{"formula": "cubic ZrC", "case": "biaxially strained by -1.5% in the (110) plane", "xc": "PET-OMAD-S (machine-learned potential)", "remark": "without LO-TO splitting", "highest zone-center phonon frequency [cm-1]": 453, "measured": "unstrained ZrC (Fm-3m): zone-centre TO phonon 13 THz, or 434 cm⁻¹ (zone-centre optical mode, TO and LO not distinguished)"}
{"formula": "Mg2Zn2SeTe3", "sg": "P-4m2", "xc": "PBEsol+D3(BJ)", "volume [Å³/atom]": 27.9}